First-principles data

compound; symmetry; method; formation energy [eV/atom]
silver manganese oxide Ag₃Mn₂O₅; P-1, no. 2; r2SCAN+U; -1.09
MgNiN; P42/mmc; GGA-PBE; -0.31
calcium nickel aluminum oxide CaNi₂AlO₆; C2, no. 5; r2SCAN+rVV10; -2.11
potassium tantalum selenide K₃TaSe₆; P1, no. 1; GGA-PBEsol; -0.83